Simulation summary

Task: estimate the r²SCAN+rVV10 result for the reaction O-H* + Ga(NMe2)3 → O-Ga(NMe2)2* + HNMe2 (first ligand exchange) on hydroxylated bixbyite In2O3(111) with 3.4 bridging OH/nm² (1.78 nm² slab cell) (remark: the path is probably at a poor site).
Answer: Ga-O bond length of the newly formed bond in the product 1.87 Å